First-principles data

| compound | method | remark | distance to the nearest S atom (at the easiest hop's saddle) [Å] | height above the clean surface's outermost atom (at the easiest hop's saddle) [Å] | Bader charge (at the easiest hop's saddle) [e] | magnitude of its Hirshfeld spin moment (at the easiest hop's saddle) [μB] |
|---|---|---|---|---|---|---|
| lone Ga adatom on an octahedrally coordinated (1T) PtS2 monolayer | r2SCAN+rVV10 | may depend on the cell and k-mesh | 2.63 | 2.03 | 0.61 | 0.07 |